First-principles data

According to LAK, N substituting for O in a stack of a-HfO2 and a-SiO2 between TiN(001) electrodes, with 1.7 extra O per nm² (7.2 Å from the electrode's outer plane at interface 1 (with the amorphous HfO2), in the amorphous HfO2, at a site bonded to 3 Hf, 8.6×10¹³ per cm²) (remark: one site in one model) has a number of Bader electrons that the electrode gains from the defect of -0.52 and a Bader charge of the N atom of -1.76 e.

According to DFT-HSE06, Si-for-Hf substitution in a monoclinic HfO2(001) stack with TaC(001) electrodes on both sides (3.2 Å from the electrode's outer plane at interface 1, in the monoclinic HfO2, at a site bonded to 1 C + 5 O, 7.5×10¹³ per cm²) (remark: one site in one model; the defect moves or rebonds away from this site; includes another atom's leaving its site) has a number of Bader electrons that the electrode gains from the defect of -0.70 and a Bader charge of the Si atom of 2.00 e.

At the DFT-PBEsol level, Al on Zr's site in a stack of amorphous ZrO2 between TiN(001) electrodes with 5.2 more O per nm² (2.5 Å from the electrode's outer plane at interface 1, at a site bonded to 1 N + 6 O, 8.6×10¹³ per cm²) (remark: one site in one model) shows a number of Bader electrons that the electrode gains from the defect of -0.35 and a Bader charge of the Al atom of 2.52 e.

According to LAK, interstitial B in a stack of amorphous Al2O3 between TiN(001) electrodes with 5.2 extra O per nm² (2.5 Å from the electrode's outer plane at interface 1, 8.6×10¹³ per cm²) (remark: one site in one model) has a number of Bader electrons that the electrode gains from the defect of 1.06 and a Bader charge of the B atom of 2.46 e.